Computed values

According to DFT-PBE, Ni2HfTe2 in P-3m1 has a theoretical bandgap energy of 0.00 eV.
According to DFT-PBEsol, SrPb(CO3)2 in R3m has a cell volume per atom of 12.8 Å3/atom.
According to r2SCAN+rVV10 with independent particles and r2SCAN+rVV10's gap, at long wavelengths, LuCdCCl in P-3m1 (gap: own, wavelength: 589, thickness: 500) has a n(0) (IPA) of 2.80 and a static birefringence Δn (IPA) of 0.209.
According to r2SCAN+U, LiMnCrO4 in Imma has a theoretical lowest direct bandgap of 1.40 eV.